Simulation summary

Q: What does GGA-PBEsol give for SnGePb6 [P-42m] (+0.75% biaxial strain in the (001) plane)?
A: The mean density of states in a window of roughly ±0.2 eV centred on EF is 0.261 states/eV per atom.

Task: estimate the SCAN result for K2TaBiO6 [P4/mmm].
Answer: theoretical band-gap energy 0.00 eV